First-principles data

- 2H-aluminum nitride, Mg_Al–B_Al complex, defect charge of -1: r2SCAN (remark: such values missed their lab check) ΔEB(N 1s) w.r.t. perfect bulk (initial-state approx., 1 atom, 3.4 Å from defect center) -1.11 eV, ΔEB(N 1s) w.r.t. perfect bulk (initial-state approx., 1 atom, 3.5 Å from defect center) -0.61 eV
- h-boron nitride (space group P63/mmc, hexagonal), C_N–C_B complex, experimental lattice constants, q = 0: r2SCAN (remark: such values missed their lab check) initial-state N 1s core-level binding-energy shift relative to the perfect crystal, averaged over 2 atoms 1.9 Å from the defect center 1.17 eV, initial-state N 1s core-level binding-energy shift relative to the perfect crystal, averaged over 2 atoms 2.6 Å from the defect center -0.10 eV, initial-state N 1s core-level binding-energy shift relative to the perfect crystal, averaged over 2 atoms 3.2 Å from the defect center -0.19 eV, ΔEB(N 1s) w.r.t. perfect bulk (initial-state approx., 1 atom, 3.6 Å from defect center) 0.19 eV